Calculated properties

Within r²SCAN, fluorine trapped by the phosphorus vacancy in molybdenum phosphide in P-6m2 (F coordinated by 6 Mo and 1 P) is found to have a F LVM energy (lowest of 3 modes, fixed host) of 30 meV, an intermediate ħω of the three localized F modes in a rigid host lattice of 30 meV and a highest vibrational mode energy ħω of F (host atoms fixed) of 35 meV.
F trapped at a vacancy of C in ZrC in Fm-3m (F next to 6 Zr) was studied in r²SCAN, where its F LVM energy (lowest of 3 modes, fixed host) equals 32 meV, its intermediate ħω of the three localized F modes in a rigid host lattice equals 32 meV and its highest vibrational mode energy ħω of F (host atoms fixed) equals 32 meV.